First-principles data

HSE06, on the structure from r2SCAN+U, of the electrons alone, at long wavelengths predicts that monoclinic CaMnGe2O6 (space group C2/c) has a double refraction of 0.048 and a refractive index of 1.822. PBE0, of the electrons alone, at long wavelengths predicts that orthorhombic Ca2SnO4 (space group Pbam) has a double refraction of 0.056 and a refractive index of 1.862.